Simulation summary

Al2 Mo1 (P4/mmm, no. 123), +1.5% (001) biaxial strain
functional: DFT (PBEsol)
remark: without LO-TO splitting
top optical phonon: 363 cm⁻¹

Mg1 Se1 Sn1 Te1 (P4/mmm, no. 123)
functional: DFT (PBE)
density: 5.310 g/cm³
mean distance to the nearest neighbour: 2.985 Å
lattice constant a: 4.221 Å
lattice constant c: 6.135 Å
mean distance from the Mg site to its 6 nearest neighbours: 3.012 Å

Cd3Sn2ZnO6 (P4mm)
functional: DFT (PBEsol)
density of states within about 0.4 eV of the Fermi level: 0.089 states/eV per atom

Cr1 La2 O6 V1 (P4/mmm, no. 123)
functional: DFT (PBE)
remark: doubtful
spin polarisation near the Fermi level: 53.45 %

MgCd5S3Se3 (P3m1)
functional: SevenNet-0 (machine-learned potential)
bulk modulus: 48 GPa

IrNiSi2 (Pmn21)
functional: MACE-MPA-0 (machine-learned potential)
bulk modulus: 191 GPa

Br1 I1 Sr1, isolated sheet
functional: DFT (PBEsol)
hole mass (harmonic mean over directions): 0.866 m_e
mean in-plane Young's modulus of the sheet: 14.92 N/m

Ga2 In1 N3 (Cm, no. 8), (001) plane strained biaxially by -3%, remaining dimensions unchanged
functional: GFN1-xTB (tight binding)
energy relative to the unstrained cell: 17.70 meV/atom
mean in-plane stress, positive in tension: -7.122 GPa